DFT results

Q: What does LAK on r²SCAN geometries give for rhombohedral (R3m) InGaZnO₄ in which 4% of the Zn is replaced by Al ([Al] = 4.9×10²⁰ cm⁻³) (Ga and Zn ordered into separate layers, periodic impurities in the neutral charge state, lattice vectors from r2SCAN before doping, SOC off) (remark: not checked against measurements)?
A: The change in VBM energy due to doping, with the host atom cores as reference is -0.027 eV, the retained spectral weight at the valence band maximum (VBM) is 88 %, the Al character at the top of the valence band is 0.0 %, the ΔE_CBM (doped minus undoped, host cores aligned) is -0.015 eV, the spectral weight retained by the conduction band edge is 100 % and the Al character of the CBM is 0.3 %.

Q: What does ωB97X-D3(BJ) give for gaseous PEt2⁺ (singlet, cation of: diethylphosphorus)?
A: The minimum P–C distance between central atom and ligand is 1.789 angstrom, the longest P–C distance from the central atom to a ligand is 1.809 angstrom and the angle between two P–C bonds is 103 degrees.